{"formula": "Al3Cu2Co", "sg": "#123", "xc": "PET-OMat-S (machine-learned potential)", "elastic stiffness c44 [GPa]": 97.04, "Poisson's ratio (Hill)": 0.330}
{"formula": "Hf2CaBaO6", "sg": "#107", "xc": "MACE-MPA-0 (machine-learned potential)", "ΔEf [eV per atom]": -3.5}
{"formula": "Cs2PNO6", "sg": "Pm", "case": "+2% biaxial strain in the (100) plane", "xc": "DFT-PBEsol", "lattice parameter along the a axis [angstrom]": 4.978, "cell parameter along the b axis [angstrom]": 6.123, "c [angstrom]": 7.843, "density [g/cm^3]": 2.975, "avg. NN distance rNN [angstrom]": 1.703, "min. Cs–1NN distance [angstrom]": 2.997}
{"formula": "In4Ga4SSe7", "sg": "P3m1", "case": "+0.75% biaxial strain in the (0001) plane", "xc": "r2SCAN+D3(BJ)", "me* [m_0]": 0.16}
{"formula": "AgCo", "sg": "#221", "xc": "DFT-PBE", "magnetic moment [μ_B/atom]": 0.8}
{"formula": "PbCdTi2", "sg": "#47", "case": "-1.5% equibiaxial strain in (001)", "xc": "DFT-PBE", "remark": "without LO-TO splitting", "highest optical phonon frequency at Γ [cm⁻¹]": 224}
{"formula": "AlBN2", "sg": "P3m1", "case": "-3.6% biaxial strain in the (0001) plane", "xc": "DFT (LDA)", "V/N [Å³ per atom]": 8}
{"formula": "SnTiSr2O6", "sg": "#225", "case": "in the Ba2TiSnO6 lattice", "xc": "HSEsol", "calculated bandgap energy [eV]": 4.2}